[r2SCAN+rVV10] Ag3SiS4 (I-42m), neutral Ag vacancy: net moment change per monovacancy (ΔM_vac) = 0.00 Bohr magnetons
[r2SCAN+rVV10] scheelite-type scandium vanadate (I41/a, tetragonal), neutral vacancy on the O sublattice: net moment change per monovacancy (ΔM_vac) = 2 Bohr magnetons
[r²SCAN] AlN3Zr4 (P63/mmc, hexagonal), neutral vacancy on the N sublattice: net moment change per monovacancy (ΔM_vac) = 0.00 Bohr magnetons
[r2SCAN+rVV10] α-silver orthovanadate, neutral vacancy on the O sublattice: net moment change per monovacancy (ΔM_vac) = 0.00 Bohr magnetons
[r2SCAN+rVV10] K2Pt3Se6Sn (R-3m, rhombohedral), neutral vacancy on the Se sublattice: net moment change per monovacancy (ΔM_vac) = 0.00 Bohr magnetons
[r²SCAN] AcO3Tl (P21/m, monoclinic), neutral vacancy on the O sublattice: net moment change per monovacancy (ΔM_vac) = 0.00 Bohr magnetons
[r²SCAN] Hf3MgPt2 (Pmc21, orthorhombic), neutral vacancy on the Hf sublattice: net moment change per monovacancy (ΔM_vac) = 0.00 Bohr magnetons
[HSE06] As4In2O16Sr3 (P21/c, monoclinic), neutral vacancy on the O sublattice: net moment change per monovacancy (ΔM_vac) = 0.00 Bohr magnetons
[r2SCAN+rVV10] Na2Se3Sn (Cc, monoclinic), neutral vacancy on the Se sublattice: net moment change per monovacancy (ΔM_vac) = 0.00 Bohr magnetons
[r²SCAN] Ag4Ca3Sr (Pmm2, orthorhombic), neutral vacancy on the Ca sublattice: net moment change per monovacancy (ΔM_vac) = 0.00 Bohr magnetons
[r²SCAN] BiO4Zr (P-1, triclinic), neutral vacancy on the O sublattice: net moment change per monovacancy (ΔM_vac) = 0.00 Bohr magnetons
[r²SCAN] BiScSe3 (P21/m, monoclinic), neutral vacancy on the Se sublattice: net moment change per monovacancy (ΔM_vac) = 0.00 Bohr magnetons
[r²SCAN] B6O18RhSr6Y (R-3, rhombohedral), neutral vacancy on the O sublattice: net moment change per monovacancy (ΔM_vac) = 0.00 Bohr magnetons
[r²SCAN] MgAl2GeN4 (I-42m), neutral Ge vacancy: net moment change per monovacancy (ΔM_vac) = 0.00 Bohr magnetons
[r²SCAN] BiIrO4 (P21/c), neutral O vacancy: net moment change per monovacancy (ΔM_vac) = 1.18 Bohr magnetons
[r²SCAN] Ca3Pd2 (R-3, rhombohedral), neutral vacancy on the Ca sublattice: net moment change per monovacancy (ΔM_vac) = 0.00 Bohr magnetons
[r2SCAN+U] F7LiMn2 (C2/c, monoclinic), neutral vacancy on the Mn sublattice: net moment change per monovacancy (ΔM_vac) = -7 Bohr magnetons
[r2SCAN+rVV10] Cs2HgF (C2/m), neutral F vacancy: net moment change per monovacancy (ΔM_vac) = 0.00 Bohr magnetons
[r²SCAN] AgK2P (Cmcm, orthorhombic), neutral vacancy on the Ag sublattice: net moment change per monovacancy (ΔM_vac) = 1 Bohr magnetons
[HSE06] GeLi2O6Te (R3, rhombohedral), neutral vacancy on the O sublattice: net moment change per monovacancy (ΔM_vac) = 0.00 Bohr magnetons
[r2SCAN+rVV10] AuIK2 (P21/m, monoclinic), neutral vacancy on the I sublattice: net moment change per monovacancy (ΔM_vac) = 0.99 Bohr magnetons
[r2SCANh] MnO4Ta (P-1, triclinic), neutral vacancy on the O sublattice: net moment change per monovacancy (ΔM_vac) = 2 Bohr magnetons
[r²SCAN] Hf5N4 (C2/m, monoclinic), neutral vacancy on the N sublattice: net moment change per monovacancy (ΔM_vac) = 0.00 Bohr magnetons
[r²SCAN] CaLaPt (P4/mmm, tetragonal), neutral vacancy on the La sublattice: net moment change per monovacancy (ΔM_vac) = 0.00 Bohr magnetons